Calculated properties

ωB97M-V/SMD//B3LYP-D4 gives NH₃-promoted Si–N hydrolysis of the silicon nitride model cluster Si(NHSiH₃)₃-NH₂ in water (3 added explicit waters, c(etchant) = 1 mol/L, along the associative path) (remark: this method missed its lab check) an electronic energy change on forming the reactant complex from the isolated reactants of -42.3 kJ mol⁻¹, a ΔE_el(separated reactants → TS1, Si–O formation + H transfer) of -4.1 kJ mol⁻¹, an electronic energy of adduct IM1 with respect to the separated reactants of -25.6 kJ mol⁻¹, a TS2 electronic energy (H transfer, vs. free reactants) of -3.2 kJ mol⁻¹, an electronic energy ΔE of intermediate 2 (adduct) referenced to the free reactants of -68.6 kJ mol⁻¹ and a third-step (Si–N bond scission) transition-state electronic energy relative to the reactants at infinite separation of -61.4 kJ mol⁻¹. ωB97M-V/SMD//B3LYP-D4 predicts that HF₂⁻-mediated Ge–O bond scission in the GeO₂ model cluster Ge(OH)F₂-OGe(OH)₃ in water (3 added explicit waters, c(etchant) = 1 mol/L, along the associative path) (remark: this method missed its lab check) has an electronic energy change on forming the reactant complex from the isolated reactants of -69.5 kJ mol⁻¹, a ΔE_el(separated reactants → TS1, Ge–F formation + H transfer) of -63.8 kJ mol⁻¹, an electronic energy of adduct IM1 with respect to the separated reactants of -117.6 kJ mol⁻¹, an electronic energy of the second transition state relative to the separated reactants (Ge-F forms and H transfer) of -100.3 kJ/mol, an electronic energy ΔE of intermediate 2 (adduct) referenced to the free reactants of -139.8 kJ mol⁻¹ and a ΔE_el of the H-transfer transition state TS3 vs. separated reactants of -126.4 kJ mol⁻¹. ωB97M-V/SMD//B3LYP-D4 gives Ge-Sn bond oxidation in an aqueous medium with H₂O₂ as the oxidizing agent (GeSn represented by a GeH₃-SnH₃ cluster) (microsolvated by 3 additional waters, 1 mol/L etchant, concerted oxidation) (remark: this method missed its lab check) an electronic energy change on forming the reactant complex from the isolated reactants of -20.5 kJ mol⁻¹, an electronic energy of the transition state relative to the separated reactants (Ge-O forms, Sn-O forms, Ge-Sn breaks and O-O breaks) of 108.6 kJ/mol and a ΔE_el(separated reactants → product complex) of -365.4 kJ mol⁻¹. ωB97M-V/SMD//B3LYP-D4 predicts that the aqueous-phase scission of the Si-O linkage by H₂F₃⁻ in the Si(CH₃)₃-OSiH₃ cluster representing an organosilicate low-κ dielectric (1 M etchant, +3 explicit H2O, direct reaction, no adduct formed) (remark: this method missed its lab check) has an electronic energy change on forming the reactant complex from the isolated reactants of -28.6 kJ mol⁻¹, an electronic energy of the transition state relative to the separated reactants (Si-F forms, Si-O breaks and 2 H transfers) of 21.6 kJ/mol and a ΔE_el(separated reactants → product complex) of -39.2 kJ mol⁻¹. ωB97M-V/SMD//B3LYP-D4 predicts that NH₃ attack on a Ge(OH)₃-OSiH₃ cluster representing oxidized SiGe with Ge–O bond rupture in aqueous medium (3 added explicit waters, c(etchant) = 1 mol/L, along the associative path) (remark: this method missed its lab check) has an electronic energy change on forming the reactant complex from the isolated reactants of -48.3 kJ mol⁻¹, an electronic energy of the Ge–N bond-forming first transition state with respect to the separated reactants of -35.6 kJ mol⁻¹, an electronic energy of adduct IM1 with respect to the separated reactants of -71.6 kJ mol⁻¹, an electronic energy change from the separated reactants to the second transition state, in which a new Ge–O bond is formed of -45.6 kJ mol⁻¹, an electronic energy ΔE of intermediate 2 (adduct) referenced to the free reactants of -53.6 kJ mol⁻¹ and a third transition-state electronic energy for 2 hydrogen transfers, referenced to infinitely separated reactants of -14.6 kJ mol⁻¹. ωB97M-V/SMD//B3LYP-D4 gives the aqueous cleavage of the Sn-O bond of Sn(OH)3-OZn(OH)(H2O)2 (a cluster model of an oxide of In, Ga, Zn or Sn, such as IGZO or ITO) by HCl (via initial addition of the incoming ligand to the metal, 1 M etchant as a preformed complex, 3 added explicit waters) (remark: this method missed its lab check; includes the metal's uptake of water; the metal may hold too few waters; forms with a further bridge, which can be much lower, were left out) an electronic energy change on forming the reactant complex from the isolated reactants of -198.8 kJ mol⁻¹, an electronic energy of the Sn–Cl bond-forming first transition state with respect to the separated reactants of -183.9 kJ mol⁻¹, a ΔE_elec (separated reactants → INT, bond intact, new metal-bound group other than H2O) of -220.4 kJ mol⁻¹, a relative electronic energy of TS2 (Sn-O scission, separated reactants as zero) of -159.2 kJ mol⁻¹ and a ΔE_el(separated reactants → product complex) of -168.6 kJ mol⁻¹. ωB97M-V/SMD//B3LYP-D4 predicts that the aqueous cleavage of the Si-Si bond of Si(OSiH3)(SiH3)(OH)-SiH3 (a cluster model of silicon with oxygen) by F⁻ (3 added explicit waters, c(etchant) = 1 mol/L, along the associative path) (remark: this method missed its lab check) has an electronic energy change on forming the reactant complex from the isolated reactants of -49.1 kJ mol⁻¹, an electronic energy of the Si–F bond-forming first transition state with respect to the separated reactants of -25.1 kJ mol⁻¹, an electronic energy ΔE of the addition intermediate referenced to the free reactants of -54.9 kJ mol⁻¹, an electronic energy of the second transition state relative to the separated reactants (Si-Si breaks and H transfer) of -26.5 kJ/mol and a ΔE_el(separated reactants → product complex) of -151.4 kJ mol⁻¹. ωB97M-V/SMD//B3LYP-D4 predicts that the aqueous cleavage of the Si-Si bond of Si(OH)-Si under the dimer of a nine-atom cage cut from Si(100) and capped with H (a cluster model of silicon) by water (3 additional explicit water molecules, pure water, direct pathway without an adduct) (remark: this method missed its lab check) has an electronic energy change on forming the reactant complex from the isolated reactants of -36.4 kJ mol⁻¹, an electronic energy of the first transition state relative to the separated reactants (Si-O forms, Si-Si breaks and H transfer) of 40.8 kJ/mol, an electronic energy ΔE of the intermediate (scissile bond broken, incoming group attached to the center) with respect to the free reactants of 32.2 kJ mol⁻¹, a TS2 electronic energy (2 × H transfer, vs. free reactants) of 51.0 kJ mol⁻¹ and a ΔE_el(separated reactants → product complex) of -116.4 kJ mol⁻¹.